Simulation summary

formula & space group & case & method & result \\
\hline
rhombohedral PdSnF$_{6}$ & No. 148 & - & DFT-HSE06 & calculated minimum direct band gap 4.29 eV; calculated SOC-corrected band gap 4.15 eV \\
monoclinic Pd$_{15}$InB$_{8}$ & No. 8 & - & DFT-r2SCAN & volumetric mass density 9.58 g/cm³; energy relative to the most stable decomposition products 88 meV per atom; cohesive energy of the solid 4.95 eV atom⁻¹; DOS at the Fermi level 0.21 per eV per atom \\
orthorhombic Sr$_{3}$Cu$_{3}$Zn & No. 44 & - & DFT-r2SCAN & enthalpy of formation -0.08 eV atom⁻¹ \\
Pt3Cd2Ga & R-3m & - & DFT-r2SCAN & volumetric mass density 14.23 g/cm³; energy relative to the most stable decomposition products -6 meV per atom; cohesive energy of the solid 4.18 eV atom⁻¹; DOS at the Fermi level 0.23 per eV per atom \\
chalcopyrite ZnGeSb$_{2}$ & - & V$_{Zn}^{0}$ defect, Zn-rich & DFT-r2SCAN & formation energy E$_{f}$ 1.14 eV \\
triclinic Rb$_{2}$MoAs$_{2}$O$_{9}$ & No. 2 & - & r²SCAN+rVV10 & K$_{0}$ 34 GPa \\
tetragonal Zr$_{2}$Au$_{3}$ & No. 129 & face: (1 1 0), rich: Au & r²SCAN+rVV10 & surface energy of the most stable (110) termination in the Au-rich limit 1.64 J/m2; (110) work function (most stable termination, Au-rich limit) 4.35 eV \\
triclinic PbBiVO$_{5}$ & No. 2 & ($\bar{3}$21) face & DFT-r2SCAN & surface energy 0.33 J/m2 \\